r2SCAN on HSE06 geometries predicts that a Fe interstitial in beta-Si$_3$N$_4$ (P6$_3$/m) (charge +2, spin 2, about Ci symmetry, nucleus: N with 3 Si at 1.76 to 1.78 Å and 1 Fe at 2.38 Å, 2.38 Å from the atom with the most spin, mean of 6 alike) has a quadrupole coupling eQVzz/h of ¹⁴N of -1.10 MHz and a net spin on the atom (in its Voronoi cell) of 0.046 electrons.